DFT results

Cr<sub>3</sub>C<sub>2</sub> (space group R-3c), (0001) face, 6.8 Å thick film by DFT-LDA => surface energy 3.53 J/m²
Ir<sub>2</sub>PdSi<sub>2</sub> (space group P4/mbm), (100) face, 14.0 Å thick film by DFT (PBEsol) => surface energy 2.33 J/m²
Cr3B2 (space group P4/mbm), (101) surface, 7.6 Å film by r2SCAN meta-GGA => calculated band gap 0.00 eV [measured: bulk Cr3B2 (phase not stated): band gap 0 eV (metallic, no gap)]
beta-MgMoO<sub>4</sub>, Ag<sub>Mg</sub> (site 1 of 2), 1 out of 4 by DFT-LDA => net spin moment of the cell 1 μB, largest spin moment on one atom 0.438 μB
Au<sub>5</sub>Ag<sub>6</sub>Zn (space group Immm), (001) face, 12.0 Å thick film by HSE06 hybrid DFT => calculated band gap 0.00 eV
Mg2Zn3O5 (space group Cm), Mn substituting for Zn (site 1 of 2), 1 in 9 by r2SCAN meta-GGA => calculated widest gap near the Fermi level 0.997 eV, calculated gap between filled and empty levels 0.997 eV [measured: Zn0.6Mg0.4O (alloy, wurtzite, P63mc): optical gap 4.35 eV (film, 298 K, approximate, excitonic absorption edge, barrier layers, optical transmittance)]
Mg<sub>6</sub>IrPd<sub>2</sub> (space group P-3m1), V<sub>Pd</sub><sup>0</sup>, 36-atom supercell by HSE06 hybrid DFT => density of states within about 0.4 eV of the Fermi level 0.306 states/eV per atom
K<sub>2</sub>HgSiTe<sub>4</sub> (space group I-42m), Au<sub>Hg</sub>, 1 out of 4 by DFT-LDA (remark: doubtful: it includes the strain energy of another functional's geometry) => substitution energy 0.99 eV
hexagonal LiO (space group P63/mmc), Bi substituting for Li (site 2 of 2), 1 in 16 by DFT (PBEsol) (remark: doubtful: the moment doesn't fit the electron count, so bands are partly filled on this k-mesh) => net spin moment of the cell 0.924 μB, largest spin moment on one atom 0.309 μB
TaW<sub>2</sub>B<sub>6</sub> (space group R-3m) by LDA (VWN) (remark: doubtful: it includes the strain energy of another functional's geometry) => energy of mixing from TaB2 and WB2 in the P6/mmm structure -11.16 meV/atom
TlCdInBr<sub>6</sub>, slab model of the (11-20) surface, t ≈ 10 Å, outermost Br atoms replaced with Cl by r2SCAN meta-GGA => ionization potential 7.35 eV
Y<sub>6</sub>ScAlN<sub>8</sub> (space group R-3m), Sc<sub>Y</sub><sup>0</sup> (site 3 of 3), 48-site supercell, all Δμ = 0 relative to the elemental phases by PET-MAD-S 1.6 (machine-learned potential) => defect formation energy -0.43 eV
Ga<sub>2</sub>Al<sub>2</sub>BAs<sub>5</sub> (space group R3m), As<sub>i</sub><sup>0</sup>, 40-site supercell, all Δμ = 0 relative to the elemental phases by DFT (PBEsol) (remark: doubtful) => defect formation energy 0.98 eV
Al<sub>3</sub>B<sub>3</sub>P<sub>4</sub>As<sub>2</sub> (space group P3m1), V<sub>As</sub><sup>0</sup> (4-fold site), 48-atom supercell by r2SCAN meta-GGA => net spin moment of the cell 1 μB, largest spin moment on one atom 0.350 μB
Ba2Pt4InSn (space group P-3m1), (10-10) surface, 8.0 Å film by HSE06 hybrid DFT (remark: doubtful) => density of states within about 0.2 eV of the Fermi level 0.305 states/eV per atom
triclinic Hg2 Mg1 S1 Se1 Te1 (space group P1, triclinic) by DFT (PBEsol) (remark: doubtful: the gap is so narrow that the bands may be crossed or inverted) => calculated band gap 0.04 eV
MgCu<sub>5</sub>, slab model of the (110) surface, parent-cubic {311} orientation, thickness of about 10 Å, with replacement of the outermost copper by silver by r2SCAN meta-GGA => density of states within about 0.2 eV of the Fermi level 0.307 states/eV per atom
YSc<sub>2</sub>O<sub>4</sub> (space group Cmcm) by HSE06 hybrid DFT => density of states within about 0.4 eV of the Fermi level 0.120 states/eV per atom
Cu<sub>4</sub>Zn<sub>4</sub>Al (space group I4/mmm), Hg<sub>Zn</sub>, 1 out of 12 by SCAN+rVV10 (remark: doubtful: it includes the strain energy of another functional's geometry) => substitution energy 0.85 eV
GaB<sub>4</sub>As<sub>2</sub>P<sub>2</sub>Sb (space group P1) by DFT (PBEsol) => energy of formation -0.06 eV per atom
Si<sub>2</sub>GeC<sub>2</sub> (space group Cm) by r2SCAN meta-GGA => calculated band gap 0.00 eV
Mg<sub>2</sub>Cd<sub>3</sub>S<sub>4</sub>Se (space group R3m) by mBJ => calculated widest gap near the Fermi level 2.447 eV, calculated gap between filled and empty levels 2.447 eV
NbWMo<sub>3</sub> (space group I4mm), (110) face, 8.9 Å thick film by r2SCAN meta-GGA => work function 4.54 eV
CaCuBN (space group P4/nmm), Pb<sub>Ca</sub>, 1 out of 8 by r²SCAN+SOC => substitution energy 4.81 eV